Computed values

[r²SCAN on r²SCAN+rVV10 geometries] slab model of the monoclinic HfO2 (001) surface (P21/c, free-standing, 6 cation layers), 4 H2O(ads) per side per cell, cell area 26 Å² (remark: not checked against measurements; some molecules are loosely bound and turn easily; sensitive to the arrangement of H): magnitude of the vacuum-level step across the film = 0.01 eV